Simulation summary

anatase TiO2 with 1 Sr for Ti and 2 interstitial H in 16 formula units, lowest arrangement found, stress-free, space group C2, the ideal anatase cell's axes a ≤ b, single domain at 0 K and fixed strain; LDA (remark: the same calculation in r2SCAN+rVV10 missed its lab check); minimum eigenvalue of the total (electronic + ionic) dielectric tensor: 25.2; intermediate principal static dielectric constant: 38.3; ε_static (largest eigenvalue): 40.7
perovskite SrTiO3 with 1 Mg for Ti and 2 Nb for Ti in 4 formula units, lowest arrangement found, stress-free, space group P1, pseudocubic axes a ≤ b ≤ c, single domain at 0 K and fixed strain; LDA (remark: the same calculation in r2SCAN+rVV10 missed its lab check; functionals disagree on how polar it is; the cell is polar, so this may be a frozen ferroelectric's response; omits the quantum motion that keeps real SrTiO3 non-polar); minimum eigenvalue of the total (electronic + ionic) dielectric tensor: 208; intermediate principal static dielectric constant: 223; ε_static (largest eigenvalue): 357
rutile TiO2 supercell (16 formula units) containing 1 oxygen vacancy and 2 Y substituting for Ti, lowest in energy of the configurations sampled, zero-stress P1 structure, undistorted rutile axes a ≤ b, monodomain at 0 K with strain held fixed; PBEsol (remark: the same calculation in r2SCAN+rVV10 missed its lab check; the rutile cell is partly reconstructed; the rutile cell can't hold a distortion that may lower it; the cell is polar, so this may be a frozen ferroelectric's response; undoped rutile TiO2 comes out much too soft); minimum eigenvalue of the total (electronic + ionic) dielectric tensor: 34.5; intermediate principal static dielectric constant: 80.8; ε_static (largest eigenvalue): 143
perovskite LaAlO3, (001) film at +2% biaxial strain, space group Imma, pseudocubic axes a ≤ b, single domain at 0 K and fixed strain; r²SCAN+rVV10 with PBEsol's Born charges and ε∞ (remark: not checked against measurements); minimum eigenvalue of the total (electronic + ionic) dielectric tensor: 24.0; intermediate principal static dielectric constant: 28.7; ε_static (largest eigenvalue): 34.9
rutile cell of 8 TiO2 formula units in which 1 Sr and 2 Ta occupy Ti sites, most stable arrangement identified, unstressed, Cm (No. 8), ideal rutile frame with a ≤ b, mechanically clamped monodomain at 0 K; PBEsol (remark: the same calculation in r2SCAN+rVV10 missed its lab check; the cell is polar, so this may be a frozen ferroelectric's response; undoped rutile TiO2 comes out much too soft); minimum eigenvalue of the total (electronic + ionic) dielectric tensor: 12.3; intermediate principal static dielectric constant: 35.0; ε_static (largest eigenvalue): 53.0
perovskite CaTiO3 supercell of 8 formula units with 1 Ti replaced by Al and another 1 by Ta, lowest arrangement found, stress-free, space group P-1, pseudocubic axes a ≤ b ≤ c, single domain at 0 K and fixed strain; PBEsol (remark: the same calculation in r2SCAN+rVV10 missed its lab check; a very soft mode makes the permittivity uncertain along one axis; functionals disagree over twofold along one direction; r2SCAN+rVV10 overestimates undoped CaTiO3's permittivity); minimum eigenvalue of the total (electronic + ionic) dielectric tensor: 163; intermediate principal static dielectric constant: 313; ε_static (largest eigenvalue): 379
a (110) superlattice of perovskite SrTiO3 and CaZrO3, 1 and 1 cation planes in turn, stress-free, space group Ccc2, pseudocubic axes a ≤ b, single domain at 0 K and fixed strain; LDA (remark: the same calculation in r2SCAN+rVV10 missed its lab check; the cell is polar, so this may be a frozen ferroelectric's response; omits the quantum motion that keeps real SrTiO3 non-polar); minimum eigenvalue of the total (electronic + ionic) dielectric tensor: 22.8; intermediate principal static dielectric constant: 42.5; ε_static (largest eigenvalue): 49.9
rutile polymorph of TiO2, epitaxial (111) film retaining 25% of the pseudomorphic strain on MoO2, space group C2/c, indexed on the ideal rutile cell with a ≤ b, monodomain, fixed strain, T = 0 K; r²SCAN+rVV10 with PBEsol's Born charges and ε∞ (remark: this method missed its lab check; undoped rutile TiO2 comes out much too soft); minimum eigenvalue of the total (electronic + ionic) dielectric tensor: 163; intermediate principal static dielectric constant: 174; ε_static (largest eigenvalue): 337
perovskite-type BaZrO3, (001) film at +3% biaxial strain, space group Ima2, pseudocubic axes a ≤ b, single domain at 0 K and fixed strain; PBEsol (remark: not checked against measurements; functionals disagree on how polar it is; the cell is polar, so this may be a frozen ferroelectric's response); minimum eigenvalue of the total (electronic + ionic) dielectric tensor: 40.6; intermediate principal static dielectric constant: 169; ε_static (largest eigenvalue): 181
perovskite BaTiO3 with 1 Ti replaced by Al and 1 O by F in a supercell of 8 formula units, energetically preferred among the configurations studied, no residual stress, space group No. 8 (Cm), a ≤ b ≤ c (pseudocubic), monodomain at 0 K with strain held fixed; LDA (remark: the same calculation in r2SCAN+rVV10 missed its lab check; a very soft mode makes the permittivity uncertain along one axis; functionals disagree over twofold along one direction; the cell is polar, so this may be a frozen ferroelectric's response); minimum eigenvalue of the total (electronic + ionic) dielectric tensor: 37.5; intermediate principal static dielectric constant: 710; ε_static (largest eigenvalue): 1420
rock-salt MgO supercell with 6 of its 16 Mg atoms replaced by Be, constant-strain, single-domain values at 0 K for one stress-free quasirandom P1 structure, pseudocubic axes ordered a ≤ b ≤ c; r²SCAN+rVV10 with PBEsol's Born charges and ε∞ (remark: this method missed its lab check; the rock-salt cell is probably only metastable; the rock-salt cell is far from its ideal form; r2SCAN+rVV10 misses the rise in permittivity seen in real (Be,Mg)O films); minimum eigenvalue of the total (electronic + ionic) dielectric tensor: 7.60; intermediate principal static dielectric constant: 9.51; ε_static (largest eigenvalue): 11.1
anatase TiO2 co-doped with 1 Bi substituting for Ti and 1 interstitial H per 8 formula units, most stable configuration found, cell and ions fully relaxed, P1 symmetry, ideal anatase axes (a ≤ b), single-domain response at fixed strain, T = 0 K; r²SCAN+rVV10 with PBEsol's Born charges and ε∞ (remark: this method missed its lab check; the cell is polar, so this may be a frozen ferroelectric's response); minimum eigenvalue of the total (electronic + ionic) dielectric tensor: 27.3; intermediate principal static dielectric constant: 37.4; ε_static (largest eigenvalue): 54.9
anatase TiO2 with 2 Al for Ti and 1 O vacancy in 8 formula units, lowest arrangement found, (101) film at +2% biaxial strain, space group P-1, the ideal anatase cell's axes, single domain at 0 K and fixed strain; PBEsol (remark: the same calculation in r2SCAN+rVV10 missed its lab check; for one orientation of the dopants); minimum eigenvalue of the total (electronic + ionic) dielectric tensor: 14.6; intermediate principal static dielectric constant: 19.3; ε_static (largest eigenvalue): 24.6
Al-substituted rutile TiO2 with interstitial hydrogen (8-f.u. supercell, 1 Al_Ti, 1 H_i), +2% biaxially strained (110) film, most favorable arrangement found, P1 structure, a ≤ b in the ideal rutile setting, single-domain fixed-strain response at 0 K; LDA (remark: the same calculation in r2SCAN+rVV10 missed its lab check; the cell is polar, so this may be a frozen ferroelectric's response; undoped rutile TiO2 comes out much too soft); minimum eigenvalue of the total (electronic + ionic) dielectric tensor: 77.2; intermediate principal static dielectric constant: 84.7; ε_static (largest eigenvalue): 328
perovskite SrTiO3 supercell of 8 formula units with 1 Ti replaced by Mg and another 2 by Ta, 0 K clamped monodomain response, lowest-energy atomic arrangement found, zero-stress geometry in P4, axes apc ≤ bpc ≤ cpc; LDA (remark: the same calculation in r2SCAN+rVV10 missed its lab check; the cell is polar, so this may be a frozen ferroelectric's response; omits the quantum motion that keeps real SrTiO3 non-polar); minimum eigenvalue of the total (electronic + ionic) dielectric tensor: 53.7; intermediate principal static dielectric constant: 277; ε_static (largest eigenvalue): 277
Sn-doped anatase TiO2 (3 Sn replacing Ti per 8 f.u.), SG P2, 1 SQS cell, unstressed, ideal-anatase axes a ≤ b, 1 domain, 0 K, const. strain; PBEsol (remark: the same calculation in r2SCAN+rVV10 missed its lab check); minimum eigenvalue of the total (electronic + ionic) dielectric tensor: 18.0; intermediate principal static dielectric constant: 43.9; ε_static (largest eigenvalue): 57.8
rutile polymorph of TiO2, (111) film at +3% biaxial strain, space group Cc, the ideal rutile cell's axes a ≤ b, single domain at 0 K and fixed strain; r²SCAN+rVV10 with PBEsol's Born charges and ε∞ (remark: this method missed its lab check; functionals disagree on how polar it is; the cell is polar, so this may be a frozen ferroelectric's response; undoped rutile TiO2 comes out much too soft); minimum eigenvalue of the total (electronic + ionic) dielectric tensor: 129; intermediate principal static dielectric constant: 149; ε_static (largest eigenvalue): 360
TiO2 in the rutile structure with Sn occupying 1 of the Ti sites in 8 formula units, monodomain epitaxial (110) film, misfit strain -2%, C2/m symmetry, a ≤ b in the ideal rutile setting, at 0 K and constant strain; LDA (remark: the same calculation in r2SCAN+rVV10 missed its lab check; undoped rutile TiO2 comes out much too soft); minimum eigenvalue of the total (electronic + ionic) dielectric tensor: 55.0; intermediate principal static dielectric constant: 63.6; ε_static (largest eigenvalue): 101
(111)-oriented SrTiO3/BaTiO3 perovskite superlattice, 3 and 1 cation planes in turn, stress-free, space group P1, pseudocubic axes a ≤ b ≤ c, single domain at 0 K and fixed strain; LDA (remark: the same calculation in r2SCAN+rVV10 missed its lab check; a very soft mode makes the permittivity uncertain normal to the layers; functionals disagree over twofold along one direction; the cell is polar, so this may be a frozen ferroelectric's response; omits the quantum motion that keeps real SrTiO3 non-polar); minimum eigenvalue of the total (electronic + ionic) dielectric tensor: 313; intermediate principal static dielectric constant: 530; ε_static (largest eigenvalue): 940
perovskite-phase SrTiO3 with Zr occupying 1 of the Ti sites in 4 formula units, monodomain (001) film commensurately strained to SrRuO3, P1 phase, a ≤ b in pseudocubic notation, fixed-strain conditions at 0 K; LDA (remark: the same calculation in r2SCAN+rVV10 missed its lab check; functionals give different space groups; for one orientation of the dopants; the cell is polar, so this may be a frozen ferroelectric's response; omits the quantum motion that keeps real SrTiO3 non-polar); minimum eigenvalue of the total (electronic + ionic) dielectric tensor: 45.4; intermediate principal static dielectric constant: 204; ε_static (largest eigenvalue): 219
rocksalt-structured SrO/BaO superlattice with (110) interfaces, 2 and 1 cation planes in turn, stress-free, space group Immm, pseudocubic axes a ≤ b, single domain at 0 K and fixed strain; r²SCAN+rVV10 with PBEsol's Born charges and ε∞ (remark: not checked against measurements); minimum eigenvalue of the total (electronic + ionic) dielectric tensor: 23.8; intermediate principal static dielectric constant: 27.7; ε_static (largest eigenvalue): 32.2
perovskite CaTiO3 with 2 Al for Ti and 1 O vacancy in 8 formula units, lowest arrangement found, stress-free, space group P1, pseudocubic axes a ≤ b ≤ c, single domain at 0 K and fixed strain; LDA (remark: the same calculation in r2SCAN+rVV10 missed its lab check; the cell is polar, so this may be a frozen ferroelectric's response; r2SCAN+rVV10 overestimates undoped CaTiO3's permittivity); minimum eigenvalue of the total (electronic + ionic) dielectric tensor: 50.5; intermediate principal static dielectric constant: 62.5; ε_static (largest eigenvalue): 149
perovskite-type RbTaO3, stress-free, space group Amm2, pseudocubic axes a ≤ b ≤ c, single domain at 0 K and fixed strain; PBEsol (remark: the same calculation in r2SCAN+rVV10 missed its lab check; a very soft mode makes the permittivity uncertain along one axis; functionals disagree over twofold along one direction; functionals disagree on whether it's polar; the cell is polar, so this may be a frozen ferroelectric's response; its symmetry isn't settled; one mode may be slightly unstable; the soft mode is very sensitive to the pseudopotentials); minimum eigenvalue of the total (electronic + ionic) dielectric tensor: 68.1; intermediate principal static dielectric constant: 95.8; ε_static (largest eigenvalue): 12030
perovskite SrTiO3 with 2 substitutional Nd_Sr and 1 V_Sr in 4 formula units, energetically preferred among the configurations studied, no residual stress, space group No. 8 (Cm), a ≤ b ≤ c (pseudocubic), monodomain at 0 K with strain held fixed; LDA (remark: the same calculation in r2SCAN+rVV10 missed its lab check; functionals disagree over twofold along one direction; the cell is polar, so this may be a frozen ferroelectric's response; omits the quantum motion that keeps real SrTiO3 non-polar); minimum eigenvalue of the total (electronic + ionic) dielectric tensor: 78.8; intermediate principal static dielectric constant: 132; ε_static (largest eigenvalue): 158
rutile TiO2 supercell (16 formula units) containing 1 oxygen vacancy and 2 Al substituting for Ti, film orientation: (101), biaxial strain: +2%, configuration: lowest-energy found, space group: P1, axes: ideal rutile, single domain, T: 0 K, strain fixed; r²SCAN+rVV10 with PBEsol's Born charges and ε∞ (remark: this method missed its lab check; the rutile cell can't hold a distortion that may lower it; for one orientation of the dopants; the cell is polar, so this may be a frozen ferroelectric's response; undoped rutile TiO2 comes out much too soft); minimum eigenvalue of the total (electronic + ionic) dielectric tensor: 78.4; intermediate principal static dielectric constant: 81.9; ε_static (largest eigenvalue): 194
rutile-type TiO2–GeO2 superlattice with (001) interfaces, layers alternately 5 and 1 cation planes thick, stress-free, space group C2/m, a ≤ b in the ideal rutile setting, mechanically clamped single-domain response at 0 K; LDA (remark: the same calculation in r2SCAN+rVV10 missed its lab check; undoped rutile TiO2 comes out much too soft); minimum eigenvalue of the total (electronic + ionic) dielectric tensor: 110; intermediate principal static dielectric constant: 130; ε_static (largest eigenvalue): 156
perovskite-phase SrTiO3 with Ba occupying 5 of the Sr sites in 8 formula units, one quasi-random cell, stress-free, space group Cm, pseudocubic axes a ≤ b ≤ c, single domain at 0 K and fixed strain; r²SCAN+rVV10 with PBEsol's Born charges and ε∞ (remark: this method missed its lab check; functionals disagree over twofold along one direction; the cell is polar, so this may be a frozen ferroelectric's response; omits the quantum motion that keeps real SrTiO3 non-polar); minimum eigenvalue of the total (electronic + ionic) dielectric tensor: 48.2; intermediate principal static dielectric constant: 101; ε_static (largest eigenvalue): 103
rutile-type TiO2–SnO2 superlattice with (110) interfaces, layers alternately 2 and 1 cation planes thick, stress-free, space group P2/m, a ≤ b in the ideal rutile setting, mechanically clamped single-domain response at 0 K; LDA (remark: the same calculation in r2SCAN+rVV10 missed its lab check; the rutile cell can't hold a distortion that may lower it; undoped rutile TiO2 comes out much too soft); minimum eigenvalue of the total (electronic + ionic) dielectric tensor: 26.9; intermediate principal static dielectric constant: 34.3; ε_static (largest eigenvalue): 420
perovskite-type SrTiO3, (111) film clamped to the lattice of SrVO3, space group P-1, pseudocubic axes a ≤ b ≤ c, single domain at 0 K and fixed strain; r²SCAN+rVV10 with PBEsol's Born charges and ε∞ (remark: this method missed its lab check; functionals disagree over twofold along one direction; omits the quantum motion that keeps real SrTiO3 non-polar); minimum eigenvalue of the total (electronic + ionic) dielectric tensor: 190; intermediate principal static dielectric constant: 225; ε_static (largest eigenvalue): 460
rutile TiO2 with 4 In for Ti and 2 O vacancies in 8 formula units, lowest arrangement found, stress-free, space group Imma, the ideal rutile cell's axes a ≤ b, single domain at 0 K and fixed strain; PBEsol (remark: the same calculation in r2SCAN+rVV10 missed its lab check; the rutile cell is probably only metastable; undoped rutile TiO2 comes out much too soft); minimum eigenvalue of the total (electronic + ionic) dielectric tensor: 11.5; intermediate principal static dielectric constant: 19.9; ε_static (largest eigenvalue): 27.1
perovskite SrHfO3 with 1 Ga for Hf and 1 Nb for Hf in 8 formula units, lowest arrangement found, stress-free, space group P-1, pseudocubic axes a ≤ b ≤ c, single domain at 0 K and fixed strain; LDA (remark: the same calculation in r2SCAN+rVV10 missed its lab check); minimum eigenvalue of the total (electronic + ionic) dielectric tensor: 28.0; intermediate principal static dielectric constant: 30.0; ε_static (largest eigenvalue): 39.6
perovskite-phase SrTiO3 with Mg occupying 1 of the Sr sites in 8 formula units, stress-free, space group Amm2, pseudocubic axes a ≤ b ≤ c, single domain at 0 K and fixed strain; PBEsol (remark: the same calculation in r2SCAN+rVV10 missed its lab check; the cell is polar, so this may be a frozen ferroelectric's response; omits the quantum motion that keeps real SrTiO3 non-polar); minimum eigenvalue of the total (electronic + ionic) dielectric tensor: 36.2; intermediate principal static dielectric constant: 62.4; ε_static (largest eigenvalue): 194